compound  system  theory  remark  VBM depth below vacuum [eV]
HfSnS$_{2}$Se$_{2}$  2D sheet  HSE03  doubtful: this k-mesh is coarse for a metal  6.56
BiSbSeTe$_{2}$  2D sheet, uniaxially strained in-plane by +1.5%, normal to a shortest lattice vector  PBEsol  -  5.17